DFT results

According to DD-PBE0, hexagonal LuRbTe₂ (space group P6₃/mmc, no. 194) has a theoretical smallest direct gap of 3.028 eV.
According to GGA-PBEsol, NaLiBe2Sb2 (space group P-3m1) has a volume of 19.4 Å³/atom.